PBEsol gives Pt$_{10}$Lu$_2$AsP (I4/mmm) a density of states within about 0.4 eV of the Fermi level of 0.245 states/eV per atom and an energy of mixing from LuPt5As and LuPt5P in the P4/mmm structure of 3.653 meV/atom.
PBEsol+SOC predicts that GaPd$_2$U (Pnma) has a density of states within about 0.4 eV of the Fermi level of 1.641 states/eV per atom, a largest spin moment on one atom of 1.677 μB and a largest orbital moment on one atom, in size of 2.439 μB.